Computed values

DFT-r2SCAN gives La3NiZn [C2/m] a bulk resistivity times mean free path along the axis where the product is largest of 34.4 ×10⁻¹⁶ Ω m².

r2SCAN+rVV10 gives tetragonal Ta₂S₈At [I422] a reflectivity at 450 nm of 38 %, a reflectivity at 550 nm of 35 %, a reflectivity at 633 nm of 29 % and a reflectivity at 650 nm of 28 %.

r2SCAN+U gives cubic Ba₂NiNbO₆ [Fm3̄m] a Ni local moment of 1.38 μ_B, a Nb local moment of 0.03 μ_B and an O local moment of -0.08 μ_B.

DFT-r2SCAN gives tetragonal Zr₂NbSn [P4/mmm] a bulk elastic modulus of 119 GPa.

r2SCAN + spin-orbit coupling predicts that monoclinic potassium hexabromotellurate [P2₁/c] has a valence-band spin splitting of 0.00 meV, a valence-band spin-splitting coefficient α of 0.00 eV Å, a spin-orbit-induced spin splitting in the conduction band of 0.00 meV and a conduction-band spin-splitting coefficient α of 0.00 eV Å.

r2SCAN+U+rVV10 gives trigonal EuNi(OH)₂Cl₂ [P3m1] a ΔH_f of -1.6 eV per atom.

DFT-r2SCAN predicts that orthorhombic CaMg₄Ag₂ [Cmmm] has a distance between nearest silver atoms of 2.69 Å, a d_NN(Mg–Ag) of 2.77 Å and a d_NN(Ca–Ag) of 3.38 Å.

DFT-r2SCAN gives Mn2Co [Pnma] a C44 of 88.5 GPa, a C55 of 17.2 GPa and a C66 of 51.4 GPa.

r2SCAN+rVV10 gives monoclinic AgSn₂SbSe₄ [P2/m] a bulk elastic modulus of 62 GPa.

r2SCAN+rVV10 gives rhombohedral CsNaSn₂Br₆ [R3] a m* of holes parallel to the (001) plane of 0.37 mₑ and a hole effective mass along [001] of 0.33 mₑ.

DFT-r2SCAN predicts that cubic HfNb₁₅ [Pm3̄m] has a number of electrons in occupied 5d states per Hf atom of 2.9, a DOS-weighted average of E − E_F over occupied Hf 5d states of -1.60 eV, a number of electrons in occupied 4d states per Nb atom of 4.2 and a DOS-weighted average of E − E_F over occupied Nb 4d states of -1.63 eV.

DFT-r2SCAN predicts that orthorhombic Zr₂TaAl [Pmmm] has an average net Bader charge per Zr atom of 0.90 e, an average net Bader charge per Ta atom of -0.91 e and an average net Bader charge per Al atom of -0.89 e.